First-principles data

When a Ga atom (bonded to 5 O at 1.89 to 2.03 Å) in amorphous Ga-Zn oxide (Ga:Zn = 2:1) (defect-free, quenched sample 3) is calculated with LAK on r2SCAN geometries (remark: such values missed their lab check; a learned potential made the glass), the quadrupole coupling C_Q of ⁷¹Ga is -17.6 MHz.